First-principles data

monoclinic Mg₂O₈Te₃ (C2/c) / r²SCAN / root-mean-square displacement of oxygen atoms along a at 298 K 0.100 Å / root-mean-square displacement of oxygen atoms along b at 298 K 0.101 Å / O c-axis RMS displacement at 298 K 0.092 Å
tetragonal Cu₂O₄Zn (I4₁/a) / r²SCAN / phonon contribution to the Helmholtz free energy (T = 50 K) 67 meV per atom / phonon contribution to the Helmholtz free energy (T = 100 K) 65 meV per atom / phonon contribution to the Helmholtz free energy (T = 200 K) 57 meV per atom / phonon contribution to the Helmholtz free energy (T = 298 K) 41 meV per atom / phonon contribution to the Helmholtz free energy (T = 600 K) -44 meV per atom / phonon contribution to the Helmholtz free energy (T = 1000 K) -213 meV per atom